Computed values

tetragonal AuInSn (P4<sub>2</sub>/mmc) was studied in DFT-r2SCAN, where its reflectance (450 nm) equals 69 %, its reflectance (550 nm) equals 76 %, its reflectance (633 nm) equals 74 % and its reflectance (650 nm) equals 74 %.
tetragonal Pd<sub>3</sub>Pt<sub>2</sub>Rh (P4/mmm) was studied in DFT-r2SCAN, where its magnetisation equals 0.36 T and its spin polarisation at Fermi level equals -18 %.
Ag14Mg2Te9 (P-1) was studied in r²SCAN+SOC, where its valence spin splitting equals 0.00 meV, its valence spin splitting coefficient α equals 0.00 eV Å, its conduction spin splitting equals 0.00 meV and its conduction spin splitting coefficient α equals 0.00 eV Å.
monoclinic O<sub>8</sub>RbRh<sub>4</sub> (C2/m) was studied in DFT-r2SCAN, where its net moment equals 0.0 μB per atom.
Within DFT-r2SCAN, hexagonal SiTaV (P-62m) is found to have an energy of formation of -0.6 eV per atom.
Within DFT-r2SCAN, monoclinic AgPtSr<sub>3</sub> (P2<sub>1</sub>/c) is found to have a states at the Fermi level per eV per atom of its element (Sr 4d) of 0.52, a states at the Fermi level per eV per atom of its element (Pt 5d) of 0.098 and a states at the Fermi level per eV per atom of its element (Ag 4d) of 0.021.
Within DFT-r2SCAN, monoclinic Ba<sub>8</sub>GeIn<sub>2</sub> (C2/m) is found to have an electrons per atom (filled shells, Ba 5p) of 6.0, a band centre from the Fermi level (filled shells, Ba 5p) of -14.53 eV, an electrons per atom (filled shells, In 5s) of 1.7, a band centre from the Fermi level (filled shells, In 5s) of -4.86 eV, an electrons per atom (filled shells, In 5p) of 3.7 and a band centre from the Fermi level (filled shells, In 5p) of -0.79 eV.
Within DFT-r2SCAN, cubic Ca<sub>6</sub>O<sub>8</sub>Sb (Fm-3m) is found to have a states at the Fermi level per eV per atom of its element (Ca 3d) of 0.049, a states at the Fermi level per eV per atom of its element (Sb 5s) of 0.82, a states at the Fermi level per eV per atom of its element (Sb 5p) of 0.004 and a states at the Fermi level per eV per atom of its element (O 2p) of 0.13.
tetragonal O<sub>7</sub>Ra<sub>3</sub>Tc<sub>2</sub> (I4/mmm) was studied in DFT-r2SCAN, where its electrons per atom (filled shells, Tc 4d) equals 4.9, its band centre from the valence band top (filled shells, Tc 4d) equals -3.46 eV, its electrons per atom (filled shells, O 2p) equals 5.1 and its band centre from the valence band top (filled shells, O 2p) equals -3.46 eV.
monoclinic CFSr (C2/m) was studied in DFT-r2SCAN, where its electron density of states mass equals 1.7 m_e, its effective density of conduction states at 300 K equals 5.6e+19 per cm³, its distance to the next conduction band equals 1.98 eV, its hole mass equals 15 m_e, its hole density of states mass equals 13 m_e and its effective density of valence states at 300 K equals 1.2e+21 per cm³.
Within r²SCAN+rVV10 shifted to the HSE06 gap, Fr3GaO3 (C2/m) is found to have a refractive index at long wavelengths of 1.89, an electronic permittivity of 3.57, a refractive index at 589 nm of 1.93, a birefringence at long wavelengths of 0.049, a birefringence at 589 nm of 0.056 and a Abbe number of 28.
Within r²SCAN shifted to the HSE06 gap+SOC, PbCd(CO3)2 (R-3) is found to have a refractive index at 589 nm (across c) of 1.95 and a refractive index at 589 nm (along c) of 1.75.